Calculated properties

- substitutional Ge on the Nb site in amorphous Ni60Nb40, sample mean, one value per site: r²SCAN (remark: not checked against measurements; a learned potential made the glass; only 1 site gave a value; sites were chosen for an easy hop of the host's atom) energy barrier for hopping into an adjacent Nb vacancy 0.24 eV